First-principles data

1. In₄(P₂S₆)₃ (P2₁/c): B3LYP (remark: it relaxed far from the starting structure) lattice constant a 11.728 Å, lattice constant b 10.791 Å, lattice constant c 18.806 Å, cell angle β 101.64 degrees